DFT results

Calculations on ScTi3Ni3Pt9 (C2/m, No. 12) with DFT (r2SCAN) yield a heat of formation of -0.88 eV per atom. With hybrid DFT (HSE06), we obtain for calcium tungstate (I4_1/a, No. 88) a theoretical direct gap E_g^dir of 5.71 eV.